Calculated properties

Task: estimate the MACE-MPA-0 (machine-learned potential) result for Ba₂Sr₃Pt (space group Immm).
Answer: bulk modulus B_0 15 GPa

Q: What does HISS give for TiNb₂Cd (space group P4₂/mmc)?
A: The average volume per atom is 18.0 Å³ per atom.